Computed values

We ran r²SCAN+rVV10 shifted to the HSE06 gap on AuGaTe in P21/c and found that its refractive index along c* at a wavelength of 589 nm is 3.97, its n<sub>b</sub>(589 nm) is 5.62 and its n (E ∥ a, λ = 589 nm) is 5.90.
We ran r²SCAN shifted to the HSE06 gap + SOC on HgScNpO6 in P312 and found that its refractive index at 589 nm (E ⊥ c) is 2.49 and its n<sub>c</sub>(589 nm) is 2.26.
When monoclinic C<sub>36</sub>H<sub>42</sub>Cr in C2 is calculated with r²SCAN+rVV10 shifted to the HSE06 gap, the n<sub>b</sub>(589 nm) is 1.78, the principal refractive index at 589 nm (11° from a) is 1.87 and the refractive index at 40° from [001] at a wavelength of 589 nm is 2.00.
We ran r²SCAN shifted to the HSE06 gap on tetragonal AsO<sub>4</sub>Pm in I4<sub>1</sub>/amd and found that its refractive index at 589 nm (E ⊥ c) is 1.78 and its n<sub>c</sub>(589 nm) is 1.87.
We ran r²SCAN+rVV10 shifted to the HSE06 gap on Tl4SiS4 in Cc and found that its n<sub>c</sub>(589 nm) is 2.92, its n(589 nm) for E ⊥ bc is 3.00 and its n<sub>b</sub>(589 nm) is 3.09.
We ran r²SCAN shifted to the HSE06 gap on triclinic O<sub>13</sub>Pb<sub>4</sub>Ta<sub>2</sub>Zr<sub>2</sub> in P1 and found that its n (E ∥ a, λ = 589 nm) is 2.34, its refractive index at 589 nm for light polarized at 44° to b is 2.34 and its refractive index at 58° from [001] at a wavelength of 589 nm is 2.37.
When CsCd2MnBr8 in P-1 is calculated with r²SCAN+U+rVV10 shifted to the HSE06 gap, the refractive index at 43° from [001] at a wavelength of 589 nm is 1.17, the refractive index at 589 nm for light polarized at 20° to b is 1.87 and the principal refractive index at 589 nm (32° from a) is 1.98.
When monoclinic LiMnO<sub>6</sub>Ru in C2 is calculated with r²SCAN shifted to the HSE06 gap, the index of refraction at 589 nm almost perpendicular to the ab-plane is 2.82, the principal refractive index at 589 nm (43° from a) is 3.63 and the refractive index at 589 nm for light polarized at 43° to b is 4.22.
When trigonal BiCl<sub>6</sub>LiMn in P-31c is calculated with r²SCAN+U+rVV10 shifted to the HSE06 gap, the refractive index at 589 nm (E ⊥ c) is 2.04 and the n<sub>c</sub>(589 nm) is 1.98.
When triclinic NaScBr$_3$ in P-1, triclinic is calculated with r²SCAN+rVV10 shifted to the HSE06 gap, the refractive index at 589 nm for light polarized at 14° to b is 1.62, the principal refractive index at 589 nm (28° from a) is 1.96 and the refractive index at 42° from [001] at a wavelength of 589 nm is 3.02.
When orthorhombic cesium aluminum chloride in Pnma is calculated with r²SCAN+rVV10 shifted to the HSE06 gap, the n (E ∥ a, λ = 589 nm) is 1.64, the n<sub>b</sub>(589 nm) is 1.63 and the n<sub>c</sub>(589 nm) is 1.63.
When orthorhombic AgLi<sub>3</sub>S<sub>2</sub> in Ibam is calculated with r²SCAN shifted to the HSE06 gap, the n (E ∥ a, λ = 589 nm) is 2.27, the n<sub>b</sub>(589 nm) is 2.25 and the n<sub>c</sub>(589 nm) is 2.27.
When tetragonal CaEuF<sub>8</sub>Li<sub>2</sub> in I-4 is calculated with r²SCAN shifted to the HSE06 gap, the refractive index at 589 nm (E ⊥ c) is 1.28 and the n<sub>c</sub>(589 nm) is 1.15.
When monoclinic Br<sub>8</sub>K<sub>2</sub>PbU in P2/m is calculated with r²SCAN+U shifted to the HSE06 gap, the principal refractive index at 589 nm (35° from a) is 1.75, the n<sub>b</sub>(589 nm) is 1.85 and the refractive index at 37° from [001] at a wavelength of 589 nm is 1.86.
We ran r²SCAN+U+rVV10 shifted to the HSE06 gap on monoclinic Cl<sub>6</sub>NiPu in C2/m and found that its n<sub>b</sub>(589 nm) is 1.93, its refractive index at 39° from [001] at a wavelength of 589 nm is 2.07 and its principal refractive index at 589 nm (22° from a) is 2.15.
When monoclinic Li<sub>2</sub>MnO<sub>8</sub>P<sub>2</sub>V in P2<sub>1</sub>/m is calculated with r²SCAN+U shifted to the HSE06 gap, the n<sub>b</sub>(589 nm) is 1.70, the refractive index at 19° from [001] at a wavelength of 589 nm is 1.71 and the principal refractive index at 589 nm (19° from a) is 1.72.
When Cu3V2O8 in P21/c is calculated with r²SCAN shifted to the HSE06 gap, the refractive index at 44° from [001] at a wavelength of 589 nm is 2.18, the n<sub>b</sub>(589 nm) is 2.34 and the principal refractive index at 589 nm (23° from a) is 2.35.
We ran r²SCAN shifted to the HSE06 gap on SrZn2N2 in C2/m and found that its refractive index at 36° from [001] at a wavelength of 589 nm is 2.72, its n<sub>b</sub>(589 nm) is 2.76 and its principal refractive index at 589 nm (36° from a) is 2.89.
We ran r²SCAN+rVV10 shifted to the HSE06 gap on triclinic AgF<sub>12</sub>V<sub>2</sub> in P-1 and found that its refractive index at 30° from [001] at a wavelength of 589 nm is 1.76, its refractive index at 589 nm for light polarized at 8° to b is 1.87 and its principal refractive index at 589 nm (37° from a) is 1.89.
When trigonal CdF<sub>6</sub>PdZn in P-31c is calculated with r²SCAN shifted to the HSE06 gap, the refractive index at 589 nm (E ⊥ c) is 1.63 and the n<sub>c</sub>(589 nm) is 1.59.
When trigonal BiCsNaRb in P-3m1 is calculated with r²SCAN+rVV10 shifted to the HSE06 gap, the refractive index at 589 nm (E ⊥ c) is 3.05 and the n<sub>c</sub>(589 nm) is 3.37.
We ran r²SCAN+rVV10 shifted to the HSE06 gap on rhombohedral CsPrS<sub>2</sub> in R-3m and found that its refractive index at 589 nm (E ⊥ c) is 2.31 and its n<sub>c</sub>(589 nm) is 2.22.
We ran r²SCAN+rVV10 shifted to the HSE06 gap on monoclinic HoPm<sub>2</sub>Rb<sub>3</sub>Se<sub>6</sub> in C2/m and found that its refractive index along c* at a wavelength of 589 nm is 2.31, its n<sub>b</sub>(589 nm) is 2.48 and its n (E ∥ a, λ = 589 nm) is 2.48.
We ran r²SCAN shifted to the HSE06 gap on rhombohedral O<sub>6</sub>Y<sub>3</sub>Zr in R-3 and found that its refractive index at 589 nm (E ⊥ c) is 2.26 and its n<sub>c</sub>(589 nm) is 0.72.
We ran r²SCAN shifted to the HSE06 gap on hexagonal Li<sub>2</sub>NbO<sub>4</sub>Ta in P-6m2 and found that its refractive index at 589 nm (E ⊥ c) is 3.38 and its n<sub>c</sub>(589 nm) is 2.14.
We ran r²SCAN+rVV10 shifted to the HSE06 gap on orthorhombic AgCsHgSe<sub>2</sub> in Cmme and found that its n (E ∥ a, λ = 589 nm) is 2.75, its n<sub>b</sub>(589 nm) is 2.86 and its n<sub>c</sub>(589 nm) is 2.70.
We ran r²SCAN+rVV10 shifted to the HSE06 gap on tetragonal AgBr<sub>7</sub>Cs<sub>2</sub> in I4/mmm and found that its refractive index at 589 nm (E ⊥ c) is 1.20 and its n<sub>c</sub>(589 nm) is 2.37.
When monoclinic BiLi<sub>3</sub>Se<sub>6</sub>Y<sub>2</sub> in C2/m is calculated with r²SCAN shifted to the HSE06 gap + SOC, the index of refraction at 589 nm almost perpendicular to the ab-plane is 2.99, the n<sub>b</sub>(589 nm) is 3.16 and the principal refractive index at 589 nm (3° from a) is 3.17.
We ran r²SCAN+rVV10 shifted to the HSE06 gap on triclinic C<sub>41</sub>H<sub>35</sub>FeNP<sub>2</sub> in P1 and found that its refractive index at 55° from [001] at a wavelength of 589 nm is 1.84, its refractive index at 589 nm for light polarized at 33° to b is 1.87 and its refractive index at 589 nm nearly normal to the bc plane is 2.03.
When triclinic C<sub>18</sub>H<sub>26</sub>N<sub>4</sub>O<sub>10</sub>S<sub>2</sub> in P-1 is calculated with r²SCAN+rVV10 shifted to the HSE06 gap, the principal refractive index at 589 nm (21° from a) is 1.65, the refractive index at 39° from [001] at a wavelength of 589 nm is 1.79 and the refractive index at 53° from [001] at a wavelength of 589 nm is 1.86.
When HgTe in P3221 is calculated with r²SCAN+rVV10 shifted to the HSE06 gap, the refractive index at 589 nm (E ⊥ c) is 5.24 and the n<sub>c</sub>(589 nm) is 6.81. In the lab, HgTe (F-43m) shows a refractive index of 3.7.
We ran r²SCAN+rVV10 shifted to the HSE06 gap on orthorhombic AsGa<sub>3</sub>Te<sub>3</sub> in Pmn2<sub>1</sub> and found that its n (E ∥ a, λ = 589 nm) is 3.56, its n<sub>b</sub>(589 nm) is 3.77 and its n<sub>c</sub>(589 nm) is 3.91.